Computed values

the (011) SrLaAgSeS2 surface (Cmcm) (top layer Ag, then S, from the bulk band edges) was studied in HSE06, where its electron affinity (EA) equals 3.78 eV.
Antisite Sn on the Mg sublattice (Sn_{Mg}) in chalcopyrite MgSnAs2 (I-42d) (growth conditions most conducive to defect formation) was studied in r2SCAN+rVV10 with HSE06 band edges, where its defect formation enthalpy with the Fermi energy at midgap equals 0.40 eV.